DFT results

Within PBEsol, NbCrB3 [No. 38] (SL with (m, n) = (1, 1)) is found to have a mean interatomic distance between niobium and its 7 nearest neighbouring atoms of 2.342 Å.

Nb2ZrTiSi4 [No. 6] was studied in r²SCAN, where its mean interatomic distance between niobium and its 7 nearest neighbouring atoms equals 2.678 Å.